First-principles data

GGA-PBEsol gives HfTi4N4 [I4/m, No. 87] a bulk elastic modulus of 249 GPa.